Cs2MgH4 (#139), +1.6% strain along [100], no Poisson relaxation by r2SCAN => calculated bandgap energy 3.49 eV
Mg2HgZnSe4 (P3m1) by rMGGAC => calculated bandgap energy 1.83 eV